Simulation summary

[DFT-HSE06] zinc-blende silicon carbide, Ag replacing Si, lowest-energy configuration for each charge state (remark: not checked against measurements): thermodynamic transition level ε(+1/0) relative to the valence band maximum at a hydrostatic volumetric strain of -1.5% = 0.414 eV, thermodynamic transition level ε(+1/0) relative to the valence band maximum at a hydrostatic volumetric strain of +1.5% = 0.388 eV, charge transition level ε(+1/0) relative to the VBM at -2% biaxial strain in the (001) plane, most favorable defect orientation = 0.397 eV, charge transition level ε(+1/0) relative to the VBM at +2% biaxial strain in the (001) plane, most favorable defect orientation = 0.286 eV, Fermi level above E_V at which the stable charge state changes between +1 and 0, for the lowest-energy defect orientation at -1% strain under uniaxial stress along [110] = 0.374 eV, Fermi level above E_V at which the stable charge state changes between +1 and 0, for the lowest-energy defect orientation at +1% strain under uniaxial stress along [110] = 0.379 eV